Simulation summary

According to DD-PBE0 on HSE06 geometries, Li on C's site in C (Fd-3m) (charge 0, spin 3/2, about C3v symmetry) has a net spin magnetization summed over all C sites of 2.69 electrons and a net spin magnetization summed over all Li sites of 0.31 electrons.
According to PBEsol on HSE06 geometries, P_{Si}–H_{i} in beta-SiC (3C structure, defect charge +1, electron spin 1/2, nearly C3v-symmetric) (remark: this charge is never the stable one) has a net spin magnetization summed over all C sites of 0.33 electrons, a net spin magnetization summed over all H sites of 0.04 electrons, a net spin magnetization summed over all P sites of 0.28 electrons and a net spin magnetization summed over all Si sites of 0.35 electrons.
At the r²SCAN on HSE06 geometries level, C_{O}–Y_{Zr} in HfZrO4 (Pc, No. 7) (ferroelectric orthorhombic phase with alternating (001) planes of Hf and Zr, q = +2, S = 1/2, at the O site neighboring 2 Hf and 2 Zr at 2.19 Å on average, near-C1 symmetry) shows a net spin magnetization summed over all C sites of 0.56 electrons, a net spin magnetization summed over all Hf sites of 0.09 electrons, a net spin magnetization summed over all O sites of 0.26 electrons, a net spin magnetization summed over all Y sites of 0.00 electrons and a net spin magnetization summed over all Zr sites of 0.09 electrons.